[PBE] δ-MoN (P63mc), neutral B interstitial, 32-atom cell, N-rich: E_f = 3.67 eV